Within HSE06, spinel Ni₂GeO₄ is found to have a computed largest eigenvalue gap in the neighborhood of the Fermi level of 3.789 eV, a computed energy gap between occupied and unoccupied states of 3.789 eV and a maximum spin magnetic moment on a single atom of 1.711 μB. Measurements on it find an ordered moment of 2.2 μB (spinel, for Ni, neutron diffraction).
Within HSE06, a neutral vacancy on the O sublattice (next to 1 Sb) in Ba₄NiSbO₈ in Cmmm (28-atom supercell) (remark: doubtful: the moment doesn't fit the electron count, so bands are partly filled on this k-mesh) is found to have a computed largest eigenvalue gap in the neighborhood of the Fermi level of 1.624 eV, a computed energy gap between occupied and unoccupied states of 0.000 eV, a net magnetic moment of the simulation cell (spin only) of 3.5 μB and a maximum spin magnetic moment on a single atom of 1.611 μB.
Within DSH, As substituting for Te (next to 1 Cd, 2 Mg and 1 Zn) in MgCdZn2Te4 in Pm (6.25% As) (remark: doubtful: the k-mesh, or the interpolation on it, may be too coarse) is found to have a computed largest eigenvalue gap in the neighborhood of the Fermi level of 1.787 eV.
Within optB88-vdW, Sb₂S₃ in P2₁/c is found to have a computed largest eigenvalue gap in the neighborhood of the Fermi level of 1.545 eV and a computed energy gap between occupied and unoccupied states of 1.545 eV. In experiments on Sb2S3 (orthorhombic, Pnma), the band gap is 1.7 eV (300 K).
Within RS-DDH, Nb substituting for Si in tetragonal SiS2 in I-42d (1 in 8) is found to have a computed largest eigenvalue gap in the neighborhood of the Fermi level of 2.223 eV, a computed energy gap between occupied and unoccupied states of 2.223 eV, a net magnetic moment of the simulation cell (spin only) of 1 μB and a maximum spin magnetic moment on a single atom of 0.620 μB.
A neutral Ag-on-Au antisite defect in AuAgS₄ in P2/c (24-atom supercell) was studied in r2SCAN, where its computed largest eigenvalue gap in the neighborhood of the Fermi level equals 0.206 eV and its computed energy gap between occupied and unoccupied states equals 0.106 eV.
Within HSE06, neutral H in an interstitial position in Tl₃OAt in P6₃/mmc (30-atom supercell) is found to have a computed largest eigenvalue gap in the neighborhood of the Fermi level of 0.995 eV, a computed energy gap between occupied and unoccupied states of 0.995 eV, a net magnetic moment of the simulation cell (spin only) of 1 μB and a maximum spin magnetic moment on a single atom of 0.559 μB.
Within DD-RSH-CAM, Sr8Bi4OF2 in I4/mmm is found to have a computed largest eigenvalue gap in the neighborhood of the Fermi level of 1.574 eV and a computed energy gap between occupied and unoccupied states of 1.574 eV.